Computed values

SiC (P3m1, no. 156), +2% biaxial strain parallel to (11-20) by GW (G₀W₀@r²SCAN) → theoretical band gap Eg 2.58 eV [measured: unstrained SiC (α, P63mc): band gap 3.03 eV]